Simulation summary

* C14H3F4 (space group P-6, #174): r2SCAN, for the best-conducting or the mean polarisation lowest plasmon excitation energy (polarization-averaged or polarized along the best-conducting direction) 1.81 eV
* LiTa8Mo4N16 (lithium tantalum molybdenum nitride) (space group P4/mmm, #123), wavelength: 633, thickness: 10: r2SCAN, for the best-conducting or the mean polarisation (remark: above a zero of ε1 at 2.52 eV that is too damped to count) lowest plasmon excitation energy (polarization-averaged or polarized along the best-conducting direction) 15.59 eV
* Zr6S (zirconium sulfide) (space group F222, #22), wavelength: 633, thickness: 10: r2SCAN, for the best-conducting or the mean polarisation lowest plasmon excitation energy (polarization-averaged or polarized along the best-conducting direction) 17.72 eV
* TiTaN2 (space group P63/mmc): r2SCAN+rVV10, for the best-conducting or the mean polarisation (remark: above a zero of ε1 at 3.52 eV that is too damped to count) lowest plasmon excitation energy (polarization-averaged or polarized along the best-conducting direction) 9.96 eV
* Ag5Br2Cl4 (space group R-3m, #166): r2SCAN, for the best-conducting or the mean polarisation lowest plasmon excitation energy (polarization-averaged or polarized along the best-conducting direction) 1.29 eV
* MgHf2N3 (magnesium hafnium nitride) (space group C2/m, #12): r2SCAN, for the best-conducting or the mean polarisation lowest plasmon excitation energy (polarization-averaged or polarized along the best-conducting direction) 2.03 eV
* Hf3Sn5S12 (space group R-3m): r2SCAN+rVV10, for the best-conducting or the mean polarisation (remark: above a zero of ε1 at 1.33 eV that is too damped to count) lowest plasmon excitation energy (polarization-averaged or polarized along the best-conducting direction) 19.00 eV
* Ca3NdTbTe3Se2 (space group R3m), wavelength: 633, thickness: 10: r2SCAN, for the best-conducting or the mean polarisation lowest plasmon excitation energy (polarization-averaged or polarized along the best-conducting direction) 1.66 eV
* Cs8Rb9O4 (cesium rubidium oxide) (space group P-3, #147), wavelength: 633, thickness: 10: r2SCAN, for the best-conducting or the mean polarisation lowest plasmon excitation energy (polarization-averaged or polarized along the best-conducting direction) 2.38 eV
* MnNb3S6 (manganese niobium sulfide) (space group P6322, #182): r2SCAN, for the best-conducting or the mean polarisation lowest plasmon excitation energy (polarization-averaged or polarized along the best-conducting direction) 0.71 eV
* C17H50Br (space group P1): r2SCAN, for the best-conducting or the mean polarisation (remark: above a zero of ε1 at 0.50 eV that is too damped to count) lowest plasmon excitation energy (polarization-averaged or polarized along the best-conducting direction) 2.35 eV
* SrTa3O8 (strontium tantalum oxide) (space group Cmmm, #65): r2SCAN, for the best-conducting or the mean polarisation lowest plasmon excitation energy (polarization-averaged or polarized along the best-conducting direction) 2.04 eV
* Cs6Pt7Ge7 (cesium platinum germanide) (space group P-6, #174): r2SCAN, for the best-conducting or the mean polarisation (remark: above a zero of ε1 at 6.40 eV that is too damped to count) lowest plasmon excitation energy (polarization-averaged or polarized along the best-conducting direction) 18.57 eV
* BaSr2Hf6N9 (barium strontium hafnium nitride) (space group P63/mmc, #194): r2SCAN, for the best-conducting or the mean polarisation lowest plasmon excitation energy (polarization-averaged or polarized along the best-conducting direction) 1.92 eV
* CdIn (space group I41/a): r2SCAN, for the best-conducting or the mean polarisation lowest plasmon excitation energy (polarization-averaged or polarized along the best-conducting direction) 9.67 eV
* Heusler SnPd2Tm: r2SCAN, for the best-conducting or the mean polarisation (remark: above a zero of ε1 at 1.24 eV that is too damped to count) lowest plasmon excitation energy (polarization-averaged or polarized along the best-conducting direction) 13.08 eV